- MnAuGe (manganese gold germanide) (F4̄3m, #216): DFT (r2SCAN) formation energy -0.15 eV per atom
- Np-Pt-Bi compound Np₂Pt₂Bi (P4/mbm, #127): DFT (r2SCAN) formation energy -0.96 eV per atom
- Sr₂CoPdO₄ (strontium cobalt palladium oxide) (P4/mmm, #123): r²SCAN+U formation energy -1.76 eV per atom
- Y2Cr3Sn5 (P4/mnc): DFT (r2SCAN) formation energy -0.26 eV per atom
- LaAl₃Te₆ (lanthanum aluminum telluride) (P2₁/c, #14): r²SCAN+rVV10 formation energy -0.86 eV per atom
- Ag-Zr-Ga compound Ag₂ZrGa (Pmma, #51): DFT (r2SCAN) formation energy -0.34 eV per atom
- Ru₂Li₂Ge₂B (Cmcm, #63): DFT (r2SCAN) formation energy -0.26 eV per atom
- CoGaO₃ (cobalt gallium oxide) (R3c, #161), no spin: r²SCAN+U formation energy -1.65 eV per atom
- BaZrSnO₅ (barium zirconium tin oxide) (Pnma, #62): DFT (r2SCAN) formation energy -2.89 eV per atom
- YTiAsO6 (P312): r²SCAN+U+rVV10 formation energy -2.83 eV per atom
- GaNbO₃ (gallium niobium oxide) (P1̄, #2): DFT (r2SCAN) formation energy -2.19 eV per atom
- V-Ni-Bi compound VNi₂Bi (P6₃/mmc, #194): DFT (r2SCAN) formation energy 0.18 eV per atom
- ZrTi2Fe2Rh3Sn3 (P3m1): DFT (r2SCAN) formation energy -0.59 eV per atom
- ZnHfRuO₆ (zinc hafnium ruthenium oxide) (P6₃22, #182): DFT (r2SCAN) formation energy -1.87 eV per atom
- IrV₂O₆ (iridium vanadium oxide) (Cmmm, #65): DFT (r2SCAN) formation energy -2.05 eV per atom
- SnAlCuGeAs₄ (I4̄, #82): DFT (r2SCAN) formation energy -0.21 eV per atom
- Mn₅CP₂ (Pnma, #62): r²SCAN+rVV10 formation energy -0.42 eV per atom
- Ni₁₆O₁₇H₂ (P1̄, #2): r²SCAN+U+rVV10 formation energy -1.18 eV per atom
- SrBiNbO₅ (strontium bismuth niobium oxide) (Pca2₁, #29): DFT (r2SCAN) formation energy -2.56 eV per atom
- Mg₃Co₄Ge₃ (magnesium cobalt germanide) (Cmcm, #63): DFT (r2SCAN) formation energy -0.18 eV per atom
- PtO(SeO4) (P21/c): r²SCAN+rVV10 formation energy -0.55 eV per atom
- Bi₂CuCoO₆ (bismuth copper cobalt oxide) (Cm, #8): r²SCAN+U+rVV10 formation energy -1.10 eV per atom
- PtWSe₄ (platinum tungsten selenide) (P3m1, #156): r²SCAN+rVV10 formation energy -0.44 eV per atom
- Al₂TiTe₅ (aluminum titanium telluride) (Cmcm, #63): r²SCAN+rVV10 formation energy -0.57 eV per atom